DFT results

Task: estimate the LAK on r2SCAN geometries result for an O atom (bonded to 2 Ga and 1 Zn; to 1 In, 2 Ga and 1 Zn without the defect; 2.80 Å from the defect) at an O vacancy (charge 0; the missing O was bonded to 1 In, 1 Ga and 1 Zn; nearest metals In at 1.6 Å, Ga at 1.6 Å, Zn at 2.7 Å, Zn at 3.1 Å and Ga at 3.4 Å) in amorphous InGaZnO₄ (remark: such values missed their lab check; a learned potential made the glass).
Answer: ¹⁷O C_Q -3.63 MHz